We ran optPBE-vdW on a ruthenium substitutional on iron (RuFe) (next to 4 B, 5 Co, 3 Fe and 3 Ni) in Fe₃Co₄NiB₄ [Cm] (1/9 substitution) and found that its average DOS within approximately ±0.4 eV of the Fermi level is 0.924 states/eV per atom, its spin polarization ratio near the Fermi energy is -42.17 %, its net spin magnetisation per cell is 29.15 μ_B and its highest spin magnetic moment among all atomic sites is 2.134 μ_B.
When a molybdenum substitutional on hafnium (MoHf) (13-fold site) in Hf₄Pd [I4/mmm] (1/20 substitution) is calculated with SOGGA, the average DOS within approximately ±0.4 eV of the Fermi level is 0.993 states/eV per atom.
When Ge substituting for Ga in Hf5GaSb3 [P63/mcm] (1 in 4) is calculated with PBEsol, the average DOS within approximately ±0.4 eV of the Fermi level is 0.415 states/eV per atom.
We ran r2SCAN+SOC on Mg3Y3PtPd2 [P31m] and found that its average DOS within approximately ±0.4 eV of the Fermi level is 0.681 states/eV per atom.
We ran BEEF-vdW on Mo substituting for Zr in Hf3ZrN2 [P-3m1] (1 in 6) and found that its average DOS within approximately ±0.4 eV of the Fermi level is 0.643 states/eV per atom.
We ran PBEsol on a magnesium substitutional on silver (MgAg) in Co₂AgCu₂ [R3̄m] (1/7 substitution) and found that its average DOS within approximately ±0.4 eV of the Fermi level is 0.633 states/eV per atom, its spin polarization ratio near the Fermi energy is -49.11 % and its highest spin magnetic moment among all atomic sites is 1.661 μ_B.
When a gallium substitutional on aluminum (GaAl) (site 1 of 3) in Ca₂IrPt₃Al₄ [C222] (1/12 substitution) is calculated with PBEsol, the average DOS within approximately ±0.4 eV of the Fermi level is 0.418 states/eV per atom.
Experimentally, Fe2O3 (α, corundum, R-3c) has an ordered moment of 5 μB (for Fe, approximate, neutron diffraction). We ran r2SCAN on ferric oxide (Fe₂O₃) [R3̄c] and found that its average DOS within approximately ±0.4 eV of the Fermi level is 0.197 states/eV per atom, its spin polarization ratio near the Fermi energy is -22.11 % and its highest spin magnetic moment among all atomic sites is 4.183 μ_B.
When a neutral vacancy on the palladium sublattice (VPd) in RuRh₅Pd₂ [I4/mmm] (32-atom simulation cell) is calculated with r2SCAN+D3(BJ)+SOC, the average DOS within approximately ±0.4 eV of the Fermi level is 1.277 states/eV per atom.
When AgCu₃Al₂ [P3m1] is calculated with r2SCAN, the average DOS within approximately ±0.4 eV of the Fermi level is 0.281 states/eV per atom.
When Gd substituting for Y in Y2TaPt9 [P4/mmm] (1 in 4) is calculated with PBEsol, the average DOS within approximately ±0.4 eV of the Fermi level is 0.368 states/eV per atom, the spin polarization ratio near the Fermi energy is -0.33 %, the net spin magnetisation per cell is 7.004 μ_B and the highest spin magnetic moment among all atomic sites is 6.909 μ_B.
We ran r2SCAN on HgPb4Se4Te [I4mm] (remark: doubtful) and found that its average DOS within approximately ±0.4 eV of the Fermi level is 0.128 states/eV per atom.